First-principles data

| crystal | functional | remark | harmonic ΔG_ads at 200 °C, 10 Pa [eV] | harmonic ΔG_ads at 300 °C, 10 Pa [eV] | harmonic ΔG_ads at 400 °C, 10 Pa [eV] |
|---|---|---|---|---|---|
| cyclo-CH2CH2CH2CHCH adsorbed on Ru(10-15) | r2SCAN+rVV10//rev-vdW-DF2 | the same calculation in rev-vdW-DF2 missed its lab check on binding energies | -0.99 | -0.72 | -0.45 |